Simulation summary

* HfO2 (space group P21/c), baddeleyite structure, axes a < b < c, β = 100°, in biaxial tension in (001), equal strains in the plane, free along its normal: r²SCAN strain normal to the plane (at 6% biaxial strain) -3.7 %
* aluminum nitride (AlN) (space group P6₃mc, hexagonal), ordered Sn-for-Al substitution (1 per 8 Al sites), wurtzite structure, neutral Al7SnN8 cell of symmetry P3m1, in shear on (10-10) along [-12-10], other stresses relaxed: r²SCAN (remark: run without spin, though a magnetic state lies lower at the highest stress) strain normal to the plane (at 17.5% shear strain) 2.3 %, strain normal to the plane (at 21% shear strain) 3.0 %, strain normal to the plane (at 24.5% shear strain) 3.6 %, strain normal to the plane (at 26.2% shear strain) 3.9 %, strain normal to the plane (at 28% shear strain) 4.1 %
* aluminum arsenide (AlAs) (space group F-43m, cubic), in shear on (111) along [1-10], other stresses relaxed: r²SCAN strain normal to the plane (at 21% shear strain) 0.0 %, strain normal to the plane (at 24.5% shear strain) -0.2 %, strain normal to the plane (at 28% shear strain) -0.5 %, strain normal to the plane (at 31.5% shear strain) -0.9 %, strain normal to the plane (at 35% shear strain) -1.3 %, strain normal to the plane (at 38.5% shear strain) -1.8 %
* gallium nitride (GaN) (space group P6₃mc, hexagonal), wurtzite structure, in shear on (11-22) along [-1-123], other stresses relaxed: r²SCAN strain normal to the plane (at 1.4% shear strain) 0.1 %, strain normal to the plane (at 3.5% shear strain) 0.3 %, strain normal to the plane (at 7% shear strain) 0.7 %, strain normal to the plane (at 10.5% shear strain) 1.3 %, strain normal to the plane (at 14% shear strain) 2.0 %, strain normal to the plane (at 17.5% shear strain) 2.7 %
* niobium nitride (NbN) (space group Fm-3m, cubic), in shear on (110) along [1-10], other stresses relaxed: r²SCAN (remark: in r2SCAN the structure is unstable, or nearly so, even before it's strained) strain normal to the plane (at 1.4% shear strain) 0.0 %, strain normal to the plane (at 3.5% shear strain) 0.3 %, strain normal to the plane (at 7% shear strain) 1.3 %, strain normal to the plane (at 10.5% shear strain) 2.8 %, strain normal to the plane (at 14% shear strain) 4.6 %, strain normal to the plane (at 17.5% shear strain) 7.0 %
* zirconium nitride (ZrN) (space group Fm-3m, cubic), in shear on (111) along [11-2], other stresses relaxed: r²SCAN strain normal to the plane (at 1.4% shear strain) 0.0 %, strain normal to the plane (at 3.5% shear strain) 0.1 %, strain normal to the plane (at 7% shear strain) 0.4 %, strain normal to the plane (at 10.5% shear strain) 1.0 %, strain normal to the plane (at 14% shear strain) 1.9 %, strain normal to the plane (at 17.5% shear strain) 2.9 %
* iridium (Ir) (space group Fm-3m, cubic), in biaxial tension in (111), equal strains in the plane, free along its normal: r²SCAN strain normal to the plane (at 0.8% biaxial strain) -0.4 %, strain normal to the plane (at 2% biaxial strain) -1.0 %, strain normal to the plane (at 4% biaxial strain) -2.0 %, strain normal to the plane (at 6% biaxial strain) -3.0 %
* ruthenium aluminide (RuAl) (space group Pm-3m, cubic), in shear on (112) along [-1-11], other stresses relaxed: r²SCAN (remark: past the first instability in r2SCAN) strain normal to the plane (at 24.5% shear strain) 3.6 %, strain normal to the plane (at 25.4% shear strain) 3.8 %, strain normal to the plane (at 26.2% shear strain) 4.0 %, strain normal to the plane (at 28% shear strain) 4.5 %
* molybdenum (Mo) (space group Im-3m, cubic), under a constant hydrostatic pressure of 4 GPa, in shear on (112) along [-1-11], other stresses relaxed, stress and strain counted from the hydrostatic state: r²SCAN strain normal to the plane (at 1.4% shear strain) -0.1 %, strain normal to the plane (at 3.5% shear strain) -0.3 %, strain normal to the plane (at 7% shear strain) -0.3 %, strain normal to the plane (at 10.5% shear strain) -0.2 %, strain normal to the plane (at 14% shear strain) 0.1 %, strain normal to the plane (at 17.5% shear strain) 0.4 %
* titanium nitride (TiN) (space group Fm-3m, cubic), in biaxial tension in (100), equal strains in the plane, free along its normal: r²SCAN (remark: past the first instability in r2SCAN) strain normal to the plane (at 18% biaxial strain) -5.8 %, strain normal to the plane (at 20% biaxial strain) -6.3 %
* molybdenum disilicide (MoSi₂) (space group I4/mmm, tetragonal), C11b structure, in biaxial tension in (001), equal strains in the plane, free along its normal: r²SCAN strain normal to the plane (at 0.8% biaxial strain) -0.3 %, strain normal to the plane (at 2% biaxial strain) -0.6 %, strain normal to the plane (at 4% biaxial strain) -1.1 %, strain normal to the plane (at 6% biaxial strain) -1.6 %, strain normal to the plane (at 8% biaxial strain) -2.1 %, strain normal to the plane (at 10% biaxial strain) -2.5 %
* aluminum (Al) (space group Fm-3m, cubic), in biaxial tension in (111), equal strains in the plane, free along its normal: r²SCAN strain normal to the plane (at 0.8% biaxial strain) -0.6 %, strain normal to the plane (at 2% biaxial strain) -1.5 %, strain normal to the plane (at 4% biaxial strain) -3.0 %, strain normal to the plane (at 6% biaxial strain) -4.4 %, strain normal to the plane (at 8% biaxial strain) -5.9 %, strain normal to the plane (at 10% biaxial strain) -7.3 %
* silicon (Si) (space group Fd-3m, cubic), ordered Te-for-Si substitution (1 per 16 Si sites), neutral Si15Te cell of symmetry F-43m, in shear on (111) along [11-2], other stresses relaxed: r²SCAN strain normal to the plane (at 1.4% shear strain) 0.0 %, strain normal to the plane (at 3.5% shear strain) 0.1 %, strain normal to the plane (at 7% shear strain) 0.4 %, strain normal to the plane (at 8.8% shear strain) 0.5 %, strain normal to the plane (at 10.5% shear strain) 0.6 %, strain normal to the plane (at 14% shear strain) 0.9 %
* silica (SiO₂) (space group P3₁21, trigonal), α-quartz structure, in shear on (01-11) along [2-1-10], other stresses relaxed: r²SCAN (remark: the indices depend on the axes' setting, which may be turned 180° about c from the usual one) strain normal to the plane (at 21% shear strain) -1.6 %, strain normal to the plane (at 24.5% shear strain) -1.9 %, strain normal to the plane (at 28% shear strain) -2.3 %, strain normal to the plane (at 29.8% shear strain) -2.6 %, strain normal to the plane (at 31.5% shear strain) -3.2 %, strain normal to the plane (at 35% shear strain) -4.1 %
* boron nitride (BN) (space group F-43m, cubic), in shear on (111) along [11-2], other stresses relaxed: r²SCAN strain normal to the plane (at 21% shear strain) 1.0 %, strain normal to the plane (at 24.5% shear strain) 1.3 %, strain normal to the plane (at 28% shear strain) 1.6 %, strain normal to the plane (at 30.6% shear strain) 2.0 %, strain normal to the plane (at 31.5% shear strain) 1.8 %, strain normal to the plane (at 32.4% shear strain) 1.7 %
* cobalt disilicide (CoSi₂) (space group Fm-3m, cubic), fluorite-type structure, in biaxial tension in (100), equal strains in the plane, free along its normal: r²SCAN (remark: past the first instability in r2SCAN) strain normal to the plane (at 14% biaxial strain) -9.2 %, strain normal to the plane (at 16% biaxial strain) -9.8 %, strain normal to the plane (at 18% biaxial strain) -10.4 %, strain normal to the plane (at 20% biaxial strain) -10.9 %, strain normal to the plane (at 22% biaxial strain) -11.2 %, strain normal to the plane (at 24% biaxial strain) -11.7 %